Crystal & Case & Method & Remark & Energy (enthalpy) relative to AbA BcB stacking [meV per unit cell] & Interlayer spacing between the facing atomic planes [Å] \\
\hline
a bilayer of MoSSe (Se-Mo-S from the bottom) on MoSSe (S-Mo-Se from the bottom) midway between AbA BcB and AbA CaC stacking & under a vertical pressure of 4 GPa, sites lettered from the bottom, anions in capitals & optB86b-vdW & not checked against measurements; sensitive to the choice of valence shells & 38.78 & 2.979 \\
two WSSe layers stacked halfway between AbA BcB and AbA CaC, the top one Se-W-S and the bottom one S-W-Se from below & 4 GPa pressure applied perpendicular to the layers, first letter is the lowest site, anion sites in capitals & LDA & not checked against measurements & 42.97 & 2.924 \\